The (100) surface of Ba2CaTeO6 in Fm-3m was studied in band alignment (HSE06, as a correction to r²SCAN) (remark: from the mean of two faces 0.9 eV apart; about 1.5 eV more on a face of like energy), where its barrier for electrons from cubic SiC by HSE06 equals 3.84 eV.
Within band alignment (HSE06, as a correction to r²SCAN), a (010) slab of ScTaO4 in C2/c, No. 15 is found to have a barrier for electrons from cubic SiC by HSE06 of 0.59 eV, a barrier for holes from cubic SiC by HSE06 of 2.61 eV and a limiting barrier from cubic SiC by HSE06 at the most stable face of 0.59 eV.
A (11-20) slab of Ca3MoO6 in R-3, No. 148 was studied in band alignment (HSE06, as a correction to r²SCAN) (remark: from the mean of two faces 0.7 eV apart), where its barrier for electrons from cubic SiC by HSE06 equals 2.20 eV, its barrier for holes from cubic SiC by HSE06 equals -0.41 eV and its limiting barrier from cubic SiC by HSE06 at the most stable face equals -0.41 eV.
Within band alignment (HSE06, as a correction to r²SCAN), a (11-22) slab of NdHfSbO6 in P312, No. 149 (remark: about 1.9 eV more on a face of like energy; 4f levels left out) is found to have a barrier for electrons from cubic SiC by HSE06 of 1.85 eV.
Within band alignment (HSE06, as a correction to r²SCAN), a (011) slab of TeO2 in P2_12_12_1, No. 19 (against: SiC) is found to have a barrier for electrons from cubic SiC by HSE06 of 1.75 eV, a barrier for holes from cubic SiC by HSE06 of 0.30 eV and a limiting barrier from cubic SiC by HSE06 of 0.30 eV.
Within band alignment (HSE06, as a correction to r²SCAN), a (100) slab of Pb3V2O8 in P2_1/c, No. 14 is found to have a barrier for electrons from cubic SiC by HSE06 of 2.36 eV, a barrier for holes from cubic SiC by HSE06 of -0.32 eV and a limiting barrier from cubic SiC by HSE06 at the most stable face of -0.32 eV.
A (001) slab of Hg3Mo2O9 in P2_1/m, No. 11 was studied in band alignment (HSE06, as a correction to r²SCAN) (remark: from the mean of two unlike faces), where its barrier for electrons from cubic SiC by HSE06 equals 0.92 eV, its barrier for holes from cubic SiC by HSE06 equals 0.53 eV and its limiting barrier from cubic SiC by HSE06 at the most stable face equals 0.53 eV.
Within band alignment (HSE06, as a correction to r²SCAN), the (010) surface of SmTaO4 in C2/c (remark: 4f levels left out) is found to have a barrier for electrons from cubic SiC by HSE06 of 1.67 eV, a barrier for holes from cubic SiC by HSE06 of 1.78 eV and a limiting barrier from cubic SiC by HSE06 at the most stable face of 1.67 eV.